DFT results

With LDA, we obtain for a sheet of BiSb₅Se₃Te₆ (Cm) (1L) a computed minimum vertical band gap of 0.861 eV.
With PBE, we obtain for a GaAlP₂(11-20) slab (P3m1) (t_film = 7.7 Å) an E_vac − E_CBM of 3.9 eV.
With PBE, we obtain for ScCu₂PS₂ (I4/mmm) a density of states within about 0.2 eV of the Fermi energy of 0.750 states/eV per atom.
With PBE+D3(BJ), we obtain for a sheet of SbGaSe₂Te (R3m) (thickness of 2 layers) a cleaving energy of 0.5 J m⁻².
With LDA, we obtain for a Ga₂AlP₃(11-20) slab (P3m1) (t_film = 3.8 Å) a surface energy γ of 0.8 J m⁻².
With LAK, we obtain for the neutral Ti vacancy (V(Ti)) in TiGeO₄ (Cmmm) (supercell of 24 atoms) a net spin magnetic moment per cell of 3.969 μB and a maximum spin magnetic moment on a single atom of 0.645 μB.
Calculations on a KNaTe(001) slab (Pnma) (t_film = 4.6 Å) with MACE-MPA-0 (machine-learned potential) yield a surface energy γ of 0.2 J m⁻².
Calculations on a sheet of Pt3SeS5 (R3) (2 layers) with LDA (remark: doubtful) yield an E_vac − E_VBM of 5.8 eV.
Calculations on a Ti-for-Al substitution (Ti(Al)) in BaAlSiH (P3m1) (+0.5% biaxial strain in the (0001) plane (indexed on the ordered cell), 1 in 9) with PBE (remark: doubtful) yield a ΔE_sub of 1.0 eV.
Calculations on an In₂BiTe₃(10-10) slab (P-3m1) (t_film = 3.8 Å) with PBEsol yield a WF of 4.5 eV.
Calculations on a sheet of Ga₂SeS (R3m) (1L) with PBE+D3(BJ) (remark: doubtful) yield an E_vac − E_CBM of 4.0 eV.
With PET-OMAD-S (machine-learned potential), we obtain for neutral antisite Ta on the Ag sublattice (Ta(Ag)) in AgTaO₃ (R-3c) (30-atom cell, chemical potentials of the pure elements) a formation energy of 0.1 eV.
With PBEsol, we obtain for a Cd-for-Al substitution (Cd(Al)) (next to 1 As and 3 Sb) in Al₂AsSb (R3m) (substitution level 1/14) an a of 4.172 Å, a lattice constant c of 20.86 Å, a ⟨dNN⟩ (dopant site, 4-fold coordination) of 2.689 Å and a ΔV_atom/V_atom of 0.617 %.
With MACE-MPA-0 (machine-learned potential), we obtain for a neutral Se vacancy in HfSiSe (P4/nmm) (24-atom cell, from the pure elements) (remark: doubtful: it relaxed to a cell whose proportions differ from the given one's by over 8%) a formation energy of 3.3 eV.
Calculations on a sheet of Pt₂Se₃Te (P3m1) (1L) with PBE+D3(BJ) (remark: doubtful) yield a WF of 4.6 eV.
With vdW-DF-cx, we obtain for Ta₂O₅ (Pmmn) a computed max. energy gap near EF of 2.227 eV and a computed highest occupied to lowest unoccupied eigenvalue gap of 2.227 eV. Measurements on Ta2O5 (phase not stated) find a band gap of 4.1 eV (approximate value).
With PBE+D3(BJ), we obtain for a neutral H interstitial in Cu2InGaO4 (P-3m1) (32-atom cell, from the pure elements) (remark: doubtful: it includes the strain energy of another functional's geometry) a formation energy of 0.6 eV.
Calculations on the neutral Sc vacancy (V(Sc)) (site 1 of 3) in YSc₃AlN₅ (Cm) (50-atom cell, chemical potentials of the pure elements) with r²SCAN yield a formation energy of 9.5 eV.
With SevenNet-0 (machine-learned potential), we obtain for MgCd₂Hg₂S₂Te₃ (Cm) a polycrystalline shear modulus in the Voigt-Reuss-Hill approximation of 10.94 GPa, a polycrystalline Young's modulus (Hill) of 29.80 GPa, a highest Gamma-point phonon wavenumber of the calculated cell of 285.0 cm^-1 and a mixing energy relative to Cd₃Hg₂S₂Te₃ and Mg₃Hg₂S₂Te₃ in the Cm structure of -20.13 meV per atom.
Calculations on HfWTi₂O₈ (Cmm2) with PBEsol yield a density of states within about 0.4 eV of the Fermi energy of 0.419 states/eV per atom, a spin polarization near EF of 29.39 % and a maximum spin magnetic moment on a single atom of 0.610 μB.
Calculations on Sb substituting for Ge in GeSi5 (P-1) (1 in 4) with PBE+rVV10L (remark: doubtful: it includes the strain energy of another functional's geometry) yield a ΔE_sub of 0.9 eV.
Calculations on Sr substituting for Ca in CaCdGeP2 (P63mc) (1 in 8) with HSEsol yield a computed highest occupied to lowest unoccupied eigenvalue gap of 0.074 eV.
Calculations on Ni₂GaAs (Pmn2₁) with PBE yield an a of 3.473 Å, a unit-cell parameter b of 5.450 Å, a lattice constant c of 5.846 Å, a crystal density of 7.864 g/cm3, an average nearest-neighbor distance of 2.368 Å and a minimum interatomic distance of 2.332 Å.
With RPBE+D3, we obtain for SnP₃ (R-3m) a density of states within about 0.4 eV of the Fermi energy of 0.221 states/eV per atom.